| compound | case | functional | remark | adsorption energy for molecular (undissociated) adsorption, negative if favourable [eV] |
|---|---|---|---|---|
| amorphous HfO2 with 6.7 OH per nm² | tetrakis(dimethylamido)hafnium adsorbed on a full inhibitor layer of hexamethyldisilazane (bound by SiMe3(NHSiMe3) + H* → SiC3H9* + SiC3H11N; 2.5 per nm²), 1.19 nm² cell | ωB97M-V//r2SCAN+rVV10 | not checked against measurements; one patch of a glass that a learned potential made | -0.92 |